compound  space group  theory  remark  E$_{mix}$ (ref. HfTaNb and HfMoNb, both P4/nmm) [meV atom⁻¹]
tetragonal Hf$_{4}$TaMo$_{3}$Nb$_{4}$  I4mm  LDA  doubtful: it includes the strain energy of another functional's geometry  8.545